DFT results

BaTiOF4 (Pca21, #29) / HSE (remark: without LO-TO splitting) / highest zone-center phonon 919 cm-1
Ba3GaN3 (P63/m) / r²SCAN (remark: without LO-TO splitting) / highest zone-center phonon 575 cm-1
Tl3F5 (Pnma) / r2SCAN0 (remark: without LO-TO splitting) / highest zone-center phonon 448 cm-1
SrDy2O4 (Pnma, #62) / PBE0 (remark: without LO-TO splitting) / highest zone-center phonon 623 cm-1
K2Mg2Si2O7 (P-31m, #162) / r²SCAN (remark: without LO-TO splitting) / highest zone-center phonon 932 cm-1
BaAl2Sb2O7 (R32, #155) / HSE (remark: without LO-TO splitting) / highest zone-center phonon 994 cm-1
basic lead chromate (C2/m, #12) / r2SCAN0 (remark: without LO-TO splitting) / highest zone-center phonon 967 cm-1
ZnBeTe2 (P-4m2, #115) / HSEsol (remark: without LO-TO splitting) / highest zone-center phonon 482 cm-1
Ca4MnSe5 (I-4, #82) / r2SCAN+rVV10 (remark: without LO-TO splitting) / highest zone-center phonon 223 cm-1
ZnAl10O16 (R3m) / r2SCAN0 (remark: without LO-TO splitting) / highest zone-center phonon 918 cm-1
AgCuCdSiSe4 (I-4, #82) / r²SCAN (remark: without LO-TO splitting) / highest zone-center phonon 400 cm-1
monoclinic vanadium(III) oxide / r2SCAN+U (remark: without LO-TO splitting) / highest zone-center phonon 651 cm-1